PBEsol on HSE06 geometries gives Sc on La's site in hexagonal La2O3 (space group P-3m1) (charge +1, spin 1/2, about Cs symmetry, nucleus: La with 7 O at 2.33 to 2.77 Å, 2.77 Å from the atom with the most spin, mean of 2 alike) (remark: the isotropic part lacks core polarization) an isotropic part of the ¹³⁹La hyperfine tensor of -11.6 MHz and an anisotropic ¹³⁹La hyperfine coupling constant b (A∥ = a + 2b) of -0.90 MHz.